Calculated properties

ordered In₀.₅Ga₀.₅Se in R3m, #160, [11̄00] axis strained uniaxially by +4.5%; PET-OMAD-S+D3(BJ) (machine-learned potential) (remark: without LO-TO splitting); highest Γ-point phonon frequency: 261 cm⁻¹
Ba₂YCu₃O₈ in P4/mmm, #123, under biaxial strain of -2% in the (001) plane; r2SCAN meta-GGA; unit cell dimension a: 3.803 Å; lattice constant c: 11.60 Å; density: 6.754 g/cm^3; mean nearest-neighbor separation: 2.073 Å; minimum first-shell distance around O: 1.902 Å; longest O–X distance (X = first-shell neighbor): 2.040 Å
YScSi₂O₇ in C2, #5; GW (G₀W₀@PBE); calculated minimum vertical band gap: 7.706 eV
NiAs₂ in C2/c, #15; DFT-LDA; lowest optical phonon frequency at Γ (imaginary shown as negative): 31.26 cm⁻¹